DFT results

HSE predicts that B and Gd co-doped wurtzite AlN (8.33% and 8.33% of cation sites, respectively) (zero pressure, one Al40B4Gd4N48 SQS) (remark: this method missed its lab check; 4f levels left out) has a calculated energy band gap (counting any defect levels) of 4.58 eV.

HSE06 on r2SCAN+rVV10 geometries gives polar orthorhombic (Pca21) ZrO2 with Ca on 3.12% of the cation sites and compensating vacancies on 1.56% of the O sites ((001) film at -2% biaxial strain, one quasi-random Zr31CaO63 cell) (remark: not checked against measurements) a calculated energy band gap (counting any defect levels) of 5.07 eV.